Within transition-state theory on optB88-vdW//r2SCAN+rVV10, the reaction [C2H3O2]* + HfCl4 → Cl* + [C2H3O2]HfCl3 at a full inhibitor layer of acetic acid (bound by AcOH + NH2* → C2H3O2* + NH3; 4.3 per nm²), less one molecule per cell, on amorphous Si3N4, surface groups: 4.3 NH2/nm² + 4.3 NH/nm² (in-plane cell area 1.16 nm², pressure of the gas 10 Pa) (remark: not checked against measurements; its edge-sharing tetrahedra may be unusually reactive; one patch of a glass that a learned potential made; the slab has a lower form; with estimated vibrations) is found to have a lg(r_net / s⁻¹) per site, competing pathways excluded, T = 150 °C of -14.9, a lg(r_net / s⁻¹) per site, competing pathways excluded, T = 250 °C of -9.6 and a lg(r_net / s⁻¹) per site, competing pathways excluded, T = 350 °C of -5.9.